DFT results

B3LYP-D4/C-PCM with no outer waters gives aqueous-phase [Au(C3H2O4)2]− (square planar, singlet, ligand bound by 4 carboxyl O; ligand, in any protonation state: malonate) a zero-point energy of 289.3 kJ/mol and a coordination number of Au of 4.